First-principles data

rev-vdW-DF2 run on one Au atom adsorbed on clean p(2×2)-reconstructed Ge(100) with asymmetric dimers, unreacted with the surface (remark: the same calculation in r2SCAN+rVV10 missed its lab check; may include a change of the surface itself) finished: adatom binding energy Eb, free-atom reference (positive = bound) = 2.74 eV
DFT-PBEsol run on single Ti adatom on θ-TaN(0001), with a full layer of NH in the places of the next N, including any reaction with the surface (remark: the same calculation in r2SCAN+rVV10 missed its lab check; it reacts with the surface, and a lower structure may well be missing; an idealized termination) finished: adatom binding energy Eb, free-atom reference (positive = bound) = 7.15 eV
RPBE run on individual W atom on the (0001) surface of Ti, unreacted with the surface (remark: the same calculation in r2SCAN+rVV10 missed its lab check; the slab's magnetism may be an artefact) finished: adatom binding energy Eb, free-atom reference (positive = bound) = 5.40 eV
rev-vdW-DF2 run on single Ni adatom on monolayer h-BN, unreacted with the surface (remark: the same calculation in r2SCAN+rVV10 missed its lab check; the program warned about an electronic state) finished: adatom binding energy Eb, free-atom reference (positive = bound) = 1.14 eV
HSE06+D3(BJ)//r2SCAN+rVV10 run on single Mn adatom on clean AlN(10-10), unreacted with the surface (remark: the same calculation in r2SCAN+rVV10 missed its lab check) finished: adatom binding energy Eb, free-atom reference (positive = bound) = 2.08 eV
rev-vdW-DF2 run on a single Cu adatom on α-cristobalite SiO2(101) with 4.9 Si-CH3 per nm², unreacted with the surface (remark: the same calculation in r2SCAN+rVV10 missed its lab check) finished: adatom binding energy Eb, free-atom reference (positive = bound) = 0.26 eV
r2SCAN+rVV10 run on lone silver adatom on otherwise adsorbate-free β-Si3N4(0001), unreacted with the surface (remark: this method missed its lab check; the surface is metastable, as it has a lower form) finished: adatom binding energy Eb, free-atom reference (positive = bound) = 2.51 eV
r2SCAN+rVV10 run on a single Co adatom on Rh(111), unreacted with the surface (remark: this method missed its lab check; the slab's magnetism may be an artefact) finished: adatom binding energy Eb, free-atom reference (positive = bound) = 3.82 eV
rev-vdW-DF2 run on single Rh adatom on Si(111), with one CH3 on each top Si atom, unreacted with the surface (remark: the same calculation in r2SCAN+rVV10 missed its lab check; may include a change of the surface itself; an atom lies within the surface) finished: adatom binding energy Eb, free-atom reference (positive = bound) = 4.91 eV
DFT-PBEsol run on single Ta adatom supported on a WSe2 monolayer sheet, unreacted with the surface (remark: the same calculation in r2SCAN+rVV10 missed its lab check; rests on an intact structure that is metastable against reacting with the surface) finished: adatom binding energy Eb, free-atom reference (positive = bound) = 2.36 eV
RPBE run on individual Sb atom on the (110) surface of W, unreacted with the surface (remark: the same calculation in r2SCAN+rVV10 missed its lab check) finished: adatom binding energy Eb, free-atom reference (positive = bound) = 4.17 eV
r2SCAN+rVV10 run on single Pd adatom on clean TiN(100), unreacted with the surface (remark: this method missed its lab check; the program warned about an electronic state) finished: adatom binding energy Eb, free-atom reference (positive = bound) = 2.83 eV